Computed values

[r2SCAN, from the optical spectrum] MnCoB3 [Cmcm]: plasma energy of the free electrons = 2.93 eV
[rev-vdW-DF2] SbTe5 [P2/m]: net moment = 0.0 μB per atom
[r2SCAN+U with independent particles and r2SCAN+U's gap, at long wavelengths] Fe4 Mn1 O8 Zn1 [F-43m]: long-wave birefringence by independent particles = 0.000, long-wave refractive index by independent particles = 2.34
[Meep, on r2SCAN] B2 Nb2 Os1 [P4/mnc]: wire-grid extinction ratio at 365 nm = 42.7 dB, wire-grid transmittance at 365 nm = 62 %
[harmonic phonons in HSE06 (as a correction to r2SCAN's)] Cl1 La1 O4 W1 [Pnma]: highest phonon at Γ without the LO shift by HSE06 = 1010 cm⁻¹, most imaginary phonon (negative, or 0 if there is none) by HSE06 = -72 cm⁻¹, lowest optical phonon at Γ (negative if imaginary) by HSE06 = -16 cm⁻¹, lowest phonon among the waves that double the cell (negative if imaginary) by HSE06 = -72 cm⁻¹, top of the phonon spectrum by HSE06 = 1026 cm⁻¹
[r2SCAN] Ga1 Mg2 N4 Sb1 [Pmn21]: largest coupling of a longitudinal thickness vibration = 6.4 %, largest longitudinal piezoelectric strain coefficient = 7.0 pC/N, largest longitudinal piezoelectric stress coefficient = 1.22 C/m², largest transverse coefficient e31,f of a clamped film = 1.05 C/m², largest longitudinal piezoelectric voltage coefficient = 70.4 mV m/N, largest harvesting figure e31,f²/ε = 11.9 GPa
[PBEsol] Hf3 Mg1 N4 [Pm-3m], (100) face: surface energy = 1.6 J/m²
[r2SCAN] GdCuSi2 [Cmcm]: lead of parallel spins over the best other order = -14 meV per magnetic atom
[r2SCAN] Ge5 La2 Ru3 [Ibam]: volume = 19 Å³ per atom
[r2SCAN+rVV10] Na2 P4 Sr3 [P21/c]: density = 3.25 g/cm³, energy above competing phases = -13 meV/atom, cohesive energy = 3.50 eV/atom
[r2SCAN+rVV10] O5 P1 Sb1 [C2/c]: density = 4.49 g/cm³, energy above competing phases = -104 meV/atom, cohesive energy = 4.90 eV/atom
[PBEsol] ZnAlSbTe [R3m]: bulk modulus = 51 GPa
[r2SCAN] MnCo3Ge2 [P-3m1], (10-13) surface: surface energy = 1.6 J/m²
[Boltzmann equation in r2SCAN+rVV10, with I's mass set to 300] Ga1 Ge1 I1 [Cmcm], temperature: 300, grain: 20, mass of: I, mass: 300.0: share of the lattice thermal conductivity that is tunnelling between modes at 300 K by the Boltzmann equation in r2SCAN, with one element's mass changed = 0.91 %, share of the heat-carrying phonons' scattering that is by four-phonon collisions at 300 K by the Boltzmann equation in r2SCAN, with one element's mass changed = 17.7 %, free path beyond which half of the heat is carried at 300 K by the Boltzmann equation in r2SCAN, with one element's mass changed = 26.6 nm, lattice thermal conductivity along a at 300 K by the Boltzmann equation in r2SCAN, with one element's mass changed = 8.85 W/(m K), lattice thermal conductivity along b at 300 K by the Boltzmann equation in r2SCAN, with one element's mass changed = 0.57 W/(m K), lattice thermal conductivity along c at 300 K by the Boltzmann equation in r2SCAN, with one element's mass changed = 5.10 W/(m K)
[r2SCAN] Ca9Sn3O2 [P-3m1]: lattice thermal conductivity along a at 300 K by the Boltzmann equation in r2SCAN = 4.35 W/(m K), lattice thermal conductivity along b at 300 K by the Boltzmann equation in r2SCAN = 4.35 W/(m K), lattice thermal conductivity along c at 300 K by the Boltzmann equation in r2SCAN = 4.00 W/(m K), free path beyond which half of the heat is carried at 300 K by the Boltzmann equation in r2SCAN = 14.0 nm, mean lattice thermal conductivity with one isotope of each element at 300 K by the Boltzmann equation in r2SCAN = 4.30 W/(m K), share of the heat-carrying phonons' scattering that is by four-phonon collisions at 300 K by the Boltzmann equation in r2SCAN = 12.3 %
[r2SCAN] Mg2SbN3 [C2/m], temperature: 300, grain: 20: lattice thermal conductivity along c at 300 K by the Boltzmann equation in r2SCAN = 13.23 W/(m K)
[r2SCAN] Pr3 Sb5 Ti1 [P63/mcm]: free path beyond which half of the heat is carried at 300 K by the Boltzmann equation in r2SCAN = 13.3 nm, share of the heat-carrying phonons' scattering that is by four-phonon collisions at 300 K by the Boltzmann equation in r2SCAN = 7.0 %
[strained cells' stresses (r2SCAN)] Al5 Cu1 S8 [F-43m]: longitudinal modulus, as AMSET was given it = 165 GPa
[r2SCAN] NdHf2N3 [P-3m1]: energy of formation = -1.9 eV per atom
[PBEsol] Ag2 Se1 Sn1 Te3 Zn1 [Cm], wavelength: 633, thickness: 10: mean ε2 of the transitions between bands from 800 to 2500 nm = 7.6
[r2SCAN+U] Fe4 K2 O7 [P-31m]: largest atomic moment = 3.98 μB, magnetisation = 0.00 T, lead of parallel spins over the best other order = -269 meV per magnetic atom
[r2SCAN] Ti2TlC MAX phase, (10-12) face: surface energy = 1.9 J/m²
[r2SCAN+rVV10] Hf4 N1 [Cmce], (221) face: surface energy = 2.4 J/m²
[r2SCAN] spinel MgSc2S4: net moment = 0.0 μB per atom